{"compound": "orthorhombic K3AlP2", "space_group": "Ibam", "system": "biaxially strained by +1.6% in the (001) plane", "method": "r2SCAN", "longest K–neighbour distance in the first coordination sphere [Å]": 3.898, "ε_⊥ (normal to the (001) plane) [%]": -0.715}
{"compound": "monoclinic KLiSnS2", "space_group": "C2/m", "system": "under 4 GPa pressure", "method": "HSE06", "longest K–neighbour distance in the first coordination sphere [Å]": 3.403, "volume change [%]": -16.69}
{"compound": "monoclinic K4H2ClBr", "space_group": "P2/m", "system": "biaxially strained by -3% in the (001) plane", "method": "HSE06", "longest K–neighbour distance in the first coordination sphere [Å]": 3.192, "ε_⊥ (normal to the (001) plane) [%]": 2.052}
{"compound": "monoclinic K2CaCl4", "space_group": "C2/m", "system": "biaxially strained by +2% in the (010) plane", "method": "r2SCAN", "longest K–neighbour distance in the first coordination sphere [Å]": 3.666, "ε_⊥ (normal to the (010) plane) [%]": -0.983}
{"compound": "orthorhombic KNbO3", "space_group": "Amm2", "method": "r2SCAN", "longest K–neighbour distance in the first coordination sphere [Å]": 2.999}
{"compound": "monoclinic K2HfF4BrCl", "space_group": "Cm", "system": "under 3 GPa pressure", "method": "r2SCAN", "longest K–neighbour distance in the first coordination sphere [Å]": 2.741, "volume change [%]": -11.94}
{"compound": "orthorhombic K2AuBr2Cl2", "space_group": "Cmmm", "system": "biaxially strained by -0.5% in the (001) plane", "method": "r2SCAN", "longest K–neighbour distance in the first coordination sphere [Å]": 3.402, "ε_⊥ (normal to the (001) plane) [%]": 0.285}
{"compound": "orthorhombic K3H2F", "space_group": "Immm", "system": "under 3 GPa pressure", "method": "r2SCAN", "longest K–neighbour distance in the first coordination sphere [Å]": 2.694, "volume change [%]": -11.21}
{"compound": "monoclinic KAgO2", "space_group": "C2/c", "system": "biaxially strained by +1% in the (001) plane", "method": "r2SCAN", "longest K–neighbour distance in the first coordination sphere [Å]": 2.965, "ε_⊥ (normal to the (001) plane) [%]": -0.309}
{"compound": "orthorhombic K3Na6As2P", "space_group": "Immm", "system": "biaxially strained by -1.5% in the (010) plane", "method": "HSE06", "longest K–neighbour distance in the first coordination sphere [Å]": 3.174, "ε_⊥ (normal to the (010) plane) [%]": 1.212}
{"compound": "orthorhombic Rb2K3AgO2Te", "space_group": "Pmm2", "system": "biaxially strained by +2% in the (100) plane", "method": "r2SCAN", "longest K–neighbour distance in the first coordination sphere [Å]": 2.834, "ε_⊥ (normal to the (100) plane) [%]": -1.132}
{"compound": "orthorhombic KLi2F3", "space_group": "Immm", "system": "biaxially strained by -1.6% in the (010) plane", "method": "HSE06", "longest K–neighbour distance in the first coordination sphere [Å]": 3.418, "ε_⊥ (normal to the (010) plane) [%]": 1.579}